| Crystal | Symmetry | Case | Method | Remark | Result |
|---|---|---|---|---|---|
| amorphous ZrO2 on amorphous Al2O3 | - | model's 2 Zr atoms bonded to five O in the amorphous ZrO2 in a stack | PBEsol on HSE06 geometries | atoms' shifts narrowly missed their lab check; one small model of the interface | average initial-state Zr 3d core-level shift relative to the mean binding energy inside the amorphous ZrO<sub>2</sub> -0.29 eV; minimum initial-state Zr 3d core-level shift relative to the mean line inside the amorphous ZrO<sub>2</sub> -0.33 eV; maximum Zr 3d binding-energy shift in the initial-state approximation, referenced to the mean in the amorphous ZrO<sub>2</sub> interior -0.24 eV |
| dissociation of adsorbed CHF<sub>2</sub> into adsorbed CF<sub>2</sub> and H on Ir(211) | - | - | optB88-vdW//rev-vdW-DF2 | the same calculation in rev-vdW-DF2 missed its lab check; the saddle is mainly another motion than the bond's breaking | forward activation barrier from the adsorbed reactant 0.24 eV |
| one Rh atom on free-standing graphene with a divacancy whose 4 rim atoms are replaced by N and O in turn | - | where it lands | r²SCAN+rVV10 | - | Q<sub>B</sub>(Rh) 0.66 e; site-projected moment of Rh (Hirshfeld scheme) 1.66 Bohr magnetons; total magnetisation 2 Bohr magnetons; distance of closest approach between Rh and N atoms 2.12 angstrom; distance of closest approach between Rh and O atoms 2.27 angstrom |
| reaction IrCl2Br(g) → IrCl2(g) + Br(g) | - | - | ωB97M-V//ωB97X-D3(BJ) | not checked against measurements | dissociation energy at 0 K 1.81 eV |
| free-standing (011) slab of polar orthorhombic (Pca21) Hf<sub>0.5</sub>Zr<sub>0.5</sub>O<sub>2</sub> with 4 cation layers | - | polar axis c, Hf and Zr in alternate planes, 1×2 cell, with 1 × (O²⁻ added on the positive face and O²⁻ taken off on the negative face) per 75 Å² cell, faces named by its polarization as cut | r²SCAN on r²SCAN+rVV10 geometries | not checked against measurements | E<sub>rel</sub> of the parent crystal (reference: bulk monoclinic P21/c) 54.6 meV per cation |
| scandium replacing aluminum paired with a vacancy of nitrogen at the 180-degree domain wall on (10-10) in wurtzite AlN | - | inversion boundary IDB* with zigzag structure, defect charge state +1, located at (0.333, 0.667, 0) and (-0.333, 0.333, 0) of the paraelectric parent cell, periodic wall area 93 Å² per defect, wall moved without bending | HSE06 on r²SCAN+rVV10 geometries | not checked against measurements; uncorrected for its images' field, which can attract the wall | overall migration barrier of the domain wall past the defect in the easier direction 3.382 eV; overall activation energy for the domain wall to cross the defect, harder direction 3.415 eV |
| SiO<sub>2</sub> film on Si<sub>3</sub>N<sub>4</sub> | - | Si atom (bonded to 3 O at 1.62 to 1.64 Å and 1 Si at 2.35 Å; 1.3 Å from the defect's centre; 4.7 Å into the amorphous SiO2 from the interface) at an O vacancy (charge 0; 4.0 Å into the amorphous SiO2 from the interface) in a stack | HSE06 ΔSCF | atoms' shifts narrowly missed their lab check; one small model of the interface; the frozen core made Si's shifts 12% too large in test molecules; includes this model's interface dipole | silicon 2p binding energy minus its average over the interior of the amorphous Si<sub>3</sub>N<sub>4</sub> lacking the defect 0.86 eV |
| Hf(OMe)4 adsorbed on bare β-Mo2N(001) | - | coverage 0.69 × 10¹⁴ cm⁻², molecular state | r²SCAN+rVV10 | the surface is metastable, as it has a lower form | deformation energy of the surface 0.51 eV; deformation energy of the adsorbate 2.96 eV; interaction energy between the distorted adsorbate and distorted surface -7.76 eV; nonlocal vdW term of the adsorption energy -1.08 eV |
| the reaction CH3O* → HCHO* + H* on Si-terminated tetragonal MoSi2(112) | - | - | r²SCAN+rVV10//rev-vdW-DF2 | the same calculation in rev-vdW-DF2 missed its lab check | forward activation barrier from the adsorbed reactant 1.88 eV |
| rock-salt TiC(001) / bcc W(110) junction | - | stacking from bottom to top, 5:7 coincidence cell, strain ≤ 1.8%, close-packed rows rotated by 9° from one crystal to the next | PBEsol with spin–orbit coupling + Landauer transport | the same calculation in r2SCAN missed its lab check on sharp joins of pure metals; an idealized interface | resistance–area product (RA) 7.41 fΩ m²; mean electron reflectivity (incidence from the lower TiC) 64.8 %; average reflection probability R for electrons incident from the upper W side 86.9 %; areal Landauer conductance 0.1024 ×10¹⁵ S/m² |
| oxygen vacancy (V_O) in amorphous indium gallium zinc oxide with In:Ga:Zn = 3:1:1 | - | simulation cell of 168 atoms, sample ID 1, Fermi level at the conduction band bottom, energies vs. ½O<sub>2</sub> | HSE06 | a learned potential made the glass; not checked against measurements | combined formation (lowest) and long-range migration energy, E<sub>f</sub> + E<sub>b</sub>, in the +2 charge state 3.19 eV |
| fcc potassium | - | - | r2SCAN | - | length of lattice vector a 6.748 angstrom |
| amorphous HfO<sub>2</sub> surface with an OH density of 6.7 nm⁻² | - | reaction O-H* + MoOF4 → O-MoF4(OH)*, 1.19 nm² supercell, gas pressure 10 Pa | transition-state theory on r²SCAN+rVV10 | this method missed its lab check on sticking probabilities; a higher saddle may lie on the way; includes a rearrangement of the surface; one patch of a glass that a learned potential made; other bonds change too; the adsorbed molecule has a nearly broken bond; the saddle may be that of another motion; with estimated vibrations | lg(A/s⁻¹) for the forward reaction of the adsorbed reactant, T = 250 °C 13.8; log k (base 10, k in s⁻¹) for the surface reaction from the adsorbed state at 250 °C 0.2 |
| RuAl(110) slab, initially bare, with N surface coverage of 8.0 atoms per square nanometre | - | 1.00 nm² supercell | rev-vdW-DF2//r²SCAN+rVV10 | r2SCAN+rVV10 missed its lab check on level shifts; r2SCAN+rVV10's magnetism here may be an artefact; this coverage is unstable against its neighbours, or a lower structure was missed | electronic work function 5.68 eV; ΔWF vs. unmodified surface 0.75 eV |
| TiN | Fm-3m | (110) surface, 16.5 Å slab, with a stepped cut in a cell of 4.23 × 5.98 Å, for the Ti atom 1.50 Å below the outermost atom | r2SCAN | r2SCAN probably overstates the clean faces' magnetism | net Bader charge 1.72 e; shortest titanium-nitrogen distance 2.017 angstrom |
| Al<sub>3</sub>O<sub>3</sub>N in the amorphous state | - | one He atom, diffusion bottleneck of a single cell, in an Al5N1O4 ring, centered 1.67 Å from the closest atom of the guest-free glass, closest contact d(He–O) = 1.93 Å | r²SCAN on r²SCAN+rVV10 geometries | not checked against measurements; a learned potential made the glass | activation energy for permeation, from the gas phase to the top of the easiest path through the glass 1.98 eV; diffusion barrier (highest point on the lowest-barrier path through the glass, relative to the lowest-energy site) 1.58 eV |
| rutile TiO<sub>2</sub> supercell (8 formula units) with 1 Y and 1 P substituting for Ti atoms | - | energetically most favorable arrangement found, stress-free (P1), referred to the ideal rutile cell with a ≤ b | PBEsol | not checked against measurements; undoped rutile TiO2 comes out much too soft; includes local shifts around the defects | average polar displacement of Ti along a 0.064 angstrom; average polar shift of Ti in the b direction 0.014 angstrom; mean Ti polar displacement along the c axis 0.102 angstrom |
| the reaction RuO3(OH)* + H* → RuO3* + H2O* on Ru(0001) | - | - | optB88-vdW//rev-vdW-DF2 | the same calculation in rev-vdW-DF2 missed its lab check; a lower path, on which other bonds change too, may exist | barrier height from the separately adsorbed reactants 1.56 eV |
| amorphous TiO<sub>2</sub> surface with an OH density of 4.1 nm⁻² | - | reaction O-H* + MoCl5 → O-MoCl4* + HCl at a full inhibitor layer of acetic acid (bound by AcOH + OH* → C2H3O2* + H2O; 4.1 per nm²), less one molecule per cell,, 1.46 nm² supercell, gas pressure 10 Pa | transition-state theory on HSE06-D3(BJ)//r²SCAN+rVV10 | not checked against measurements; from a constrained structure, not a true saddle; one patch of a glass that a learned potential made; with estimated vibrations | log10 of the site-normalised net rate (s⁻¹) at 250 °C, parallel reactions not considered 4.1; log10 of the site-normalised net rate (s⁻¹) at 400 °C, parallel reactions not considered 4.1; log10 of the site-normalised net rate (s⁻¹) at 550 °C, parallel reactions not considered 4.0 |
| SiMe3(OH) adsorbed on bare cubic TaN(100), distorted | - | coverage 0.65 per nm², reacted: split into SiC3H9 (on N) and OH (on Ta), 1 Si-O bond opened | rev-vdW-DF2 | the same calculation in r2SCAN+rVV10 missed its lab check; the thin slab distorts; the surface is metastable, as it has a lower form; other products may be lower | reactive adsorption energy E<sub>ads</sub> vs. gas-phase adsorbate (more negative = stronger binding) -1.26 eV |
| isolated neutral Te–Hf diatomic system | - | lowest unrestricted SCF solution located | scalar-relativistic LDA | unlike r2SCAN's | excess of α over β electrons at an interatomic distance of 0.4 Å 2 |
| monoclinic zirconia | P2<sub>1</sub>/c | Va<sub>O</sub>-F<sub>O</sub> complex, charge 0, spin 1/2, on the O site with 4 Zr at a mean 2.21 Å and the O site with 3 Zr at a mean 2.09 Å, about C1 symmetry, nucleus: O with 4 Zr at 2.13 to 2.31 Å, 3.95 Å from the atom with the most spin | r²SCAN on HSE06 geometries | - | ¹⁷O quadrupole coupling constant -1.26 MHz; integrated spin magnetization in the atom's Voronoi volume 0.039 electrons |
| β-silicon nitride | P6<sub>3</sub>/m | B<sub>Si</sub>-B<sub>Si</sub> complex, charge -1, spin 1/2, about Cs symmetry, nucleus: Si with 4 N at 1.73 to 1.76 Å, 3.28 Å from the atom with the most spin, mean of 4 alike | DD-PBE0 on HSE06 geometries | - | integrated spin magnetization in the atom's Voronoi volume 0.000 electrons |
| silicon | Fd-3m | B_Si at the ESF on the (111) plane, q = 0, impurity together with the carrier it contributes, as at high dopant concentration | PBEsol on rescaled r²SCAN geometries (VASP) | not checked against measurements | ΔE<sub>seg</sub> (site adjacent to the fault plane, nearest position, negative = segregation favored) -0.039 eV |
| YAG (YAG) | Ia-3d | point defect W<sub>Al</sub>, site 16a, first coordination shell 6 × O, average site–O distance 1.92 Å | HSE06 | - | max. stable charge state q 3 e |
| N adlayer on MnP-structured RhSi(011), Si-terminated, indexed in the b < a < c axis setting | - | supercell area of 1.58 nm² | r²SCAN+rVV10//rev-vdW-DF2 | not checked against measurements; the surface itself rearranges; lies above a mixture of thinner and denser layers in rev-vdW-DF2; may be too high, as it was run without spin | mean reaction energy per adsorbate for forming the adlayer from N<sub>2</sub>(g), at 2.5 nm⁻² 0.57 eV; mean reaction energy per adsorbate for forming the adlayer from N<sub>2</sub>(g), at 5.1 nm⁻² 0.51 eV |
| Zr atom inserted into amorphous Ta<sub>36</sub>Si<sub>14</sub>N<sub>50</sub> | - | geometry-optimized from the largest cavities, site average | r2SCAN | a learned potential made the glass | atoms-in-molecules (AIM) charge on Zr at the saddle of the easiest diffusion jump 1.97 e; QTAIM atomic volume of Zr at the saddle point of the hop with the smallest migration barrier 13.1 Å^3; magnetic moment of Zr at the easiest hop's saddle 0.0 Bohr magnetons; first-neighbor distance of Zr at the saddle of the hop with the lowest activation energy 2.09 angstrom |
| V_O in an a-SiO<sub>2</sub> stack with Mo(110) electrodes on both sides and 1.8 excess O/nm² | - | in amorphous SiO<sub>2</sub>, 5.6 Å from the outermost electrode layer at interface 1, site with 2 Si nearest neighbours, areal density 8.9×10¹³ cm⁻² | LAK | one site in one model | defect charge q for the Fermi level at that of the electrode 0.00 e; change in the electrode's Bader electron count caused by the defect -0.10 |
| amorphous SiO2 with 4.1 OH per nm² | - | reaction O-H* + AlCl3 → O-AlCl2* + HCl at a full inhibitor layer of (dimethylamino)trimethylsilane (bound by SiMe3(NMe2) + H* → SiC3H9* + C2H7N; 2.8 per nm²), less one molecule per cell,, 1.45 nm² cell, gas at 10 Pa | transition-state theory on r²SCAN+rVV10 | not checked against measurements; one patch of a glass that a learned potential made; the slab has a lower form; with estimated vibrations | 250 °C desorption rate constant of the gaseous product, as log10(k/s⁻¹) 12.6; log10 of the reactive uptake coefficient at 250 °C 0.0 |
| gas-phase reaction Zr(MeCp)(OMe)3 → Zr(MeCp)(OMe)2 + OMe | - | - | CCSD(T)//PBE0-D3(BJ) | not checked against measurements | bond dissociation energy at 298 K (as an enthalpy) 447.3 kJ mol⁻¹ |
| the gas-phase reaction Cu(nacnac)(vtms) → Cu(nacnac) + SiMe3(vinyl) | - | nacnac: N,N'-dimethyl-2,4-pentanediiminato, vtms: vinyltrimethylsilane | CCSD(T)//PBE0-D3(BJ) | - | bond dissociation energy at 298 K (as an enthalpy) 150.8 kJ mol⁻¹ |
| Ga-Zn-O in the amorphous phase (Ga:Zn at. ratio 1:2) | - | O atom (bonded to 4 Zn; 3.91 Å from the defect) at interstitial H (charge -1; as H on metal; nearest metals Ga at 1.5 Å, Zn at 2.2 Å, Zn at 2.3 Å, Zn at 2.9 Å and Zn at 3.4 Å) | r2SCAN | such values missed their lab check; a learned potential made the glass; usually not the lowest form at this charge | nuclear quadrupole coupling constant C_Q of ¹⁷O 1.90 MHz; EFG asymmetry parameter η 0.80 |